Crystal & System & Functional & Shortest H-bond donated by the adsorbate (O–H···O, H···acceptor distance) [Å] & Maximum change in C–O bond length upon adsorption [Å] & Maximum change in O–H bond length upon adsorption [Å] & Maximum change in C–H bond length upon adsorption [Å] \\
\hline
α-cristobalite SiO$_{2}$(101) (4.9 single silanols per nm²) with adsorbed HCOOH & coverage 0.61 × 10¹⁴ cm⁻², molecular state & r²SCAN+rVV10 & 1.63 & -0.041 & 0.032 & -0.001 \\